First-principles data

Formula; Space group; System; Theory; Largest atomic spin magnetic moment [μB]
AgCuFe2O4; P-6m2, No. 187; neutral Ag antisite on the Fe site, 32-atom simulation cell; r²SCAN+rVV10; 4.048
V2MoO6 (100) surface; P42/mnm, No. 136; film thickness 9.3 Å; hybrid DFT (HSE06); 1.397